{"compound": "rock-salt CaSe", "space_group": "Fm-3m", "method": "vdW-DF-cx", "elastic constant C33 [GPa]": 120, "elastic constant C44 [GPa]": 27.3, "elastic constant C66 [GPa]": 27.3}
{"compound": "rutile MnF2", "space_group": "P42/mnm", "method": "r²SCANh", "elastic constant C33 [GPa]": 174, "elastic constant C44 [GPa]": 29.8, "elastic constant C66 [GPa]": 74.6, "experimental value": "C33 167.6 GPa (rutile, single crystal, resonance frequency), C44 32.01 GPa (single crystal, 200 K, ultrasonic velocity), C66 69.4 GPa (rutile, single crystal, resonance frequency)"}